| formula | system | theory | remark | transition level above valence band of 4H-SiC (+2/0) [eV] |
|---|---|---|---|---|
| V_O near the SiO₂/4H-SiC(11̄00) interface | 0.4 Å into the amorphous SiO2 from interface 1, at a site bonded to 2 Si | HISS | one site in one model; the same calculation in HSE06 missed its lab check | 0.70 |